Calculated properties

| Compound | Symmetry | Case | Method | Result |
|---|---|---|---|---|
| AgZn5 | Cmmm | -1.5% uniaxial strain along [010] | vdW-DF-cx | density of states within about 0.2 eV of the Fermi level 0.295 states/eV per atom |
| V3AlN2 | P63/mmc, #194 | - | r2SCAN meta-GGA | density 5.414 g/cm³; mean distance to the nearest neighbour 2.119 Å; lattice constant a 2.865 Å; lattice constant c 17.94 Å; mean distance from the V site to its first shell of neighbours 2.017 Å |
| Mg3Y4Ag | P4/mmm, #123 | (110) in-plane biaxial strain of -0.5% | HSE06 hybrid DFT | density of states within about 0.2 eV of the Fermi level 0.688 states/eV per atom |
| MgAgAlSe3 | Cm, #8 | uniaxially strained by -3% along [010] | HSE06 hybrid DFT | calculated smallest direct gap 1.905 eV; hole mass (harmonic mean over directions) 0.834 m_e; energy relative to the unstrained cell 4.199 meV/atom; uniaxial stress, positive in tension -1.782 GPa |